Formula, Space group, Functional, Remark, Magnetization M [μB per atom]
BiBr2Cr2I, Pmm2, rev-vdW-DF2, "doubtful: the k-mesh, or the interpolation on it, may be too coarse", 1.10